DFT results

1. K2NiF4-type Sr2SnO4 [I4/mmm, tetragonal]: rigid-ion Morse (force field) atomic volume 15.0 A^3/atom
2. HfTiSi [Pnma]: GGA-PBEsol atomic volume 16.8 A^3/atom
3. Fe-Pt-In compound Fe3Pt4In [Pmmm, orthorhombic]: r²SCAN atomic volume 14.8 A^3/atom
4. beryllium magnesium zinc sulfide BeMg2ZnS4 [C2, monoclinic]: HSE atomic volume 19.6 A^3/atom
5. ordered ZnS0.25Se0.75 [P3m1, trigonal]: Stillinger-Weber (force field) atomic volume 22.1 A^3/atom
6. scandium zinc carbide Sc3ZnC [Cmcm, orthorhombic]: r2SCAN+rVV10 atomic volume 17.9 A^3/atom
7. CaMg5Ga2 [C2/m]: HSE atomic volume 23.2 A^3/atom
8. Au4As4SeS3 [P1, triclinic]: HSE06+D3 atomic volume 22.3 A^3/atom
9. Ag7AuGe2Sb [Cm, monoclinic]: PET-OMAD-S (machine-learned potential) atomic volume 17.5 A^3/atom
10. Ba3Se2Po [P-3m1]: GGA-PBEsol atomic volume 37.9 A^3/atom
11. magnesium copper fluoride Mg2CuF8 [C2/m, monoclinic]: SevenNet-l3i5 (machine-learned potential) atomic volume 11.6 A^3/atom
12. GaAl3P2As2 [Amm2]: GFN1-xTB (tight binding) atomic volume 21.8 A^3/atom